First-principles data

Formula & System & Theory & Remark & Bader charge of the reacting W atom at the transition state [e] & Bader charge of the reacting C atom at the transition state [e] & Bader charge of the reacting H atom at the transition state [e] \\
\hline
bare W(110) slab & reaction HfCp(NMe2)3 → C11H22HfN3* + H* (by C-H scission; HfCp(NMe2)3 = (cyclopentadienyl)tris(dimethylamido)hafnium) at a full inhibitor layer of (dimethylamino)trimethylsilane (bound by SiMe3(NMe2) → SiC5H14N* + ½ H2; 2.0 per nm²), supercell area of 1.48 nm² & r2SCAN+rVV10 & the inhibitors move aside, over an unknown barrier & 0.24 & -0.40 & -0.10 \\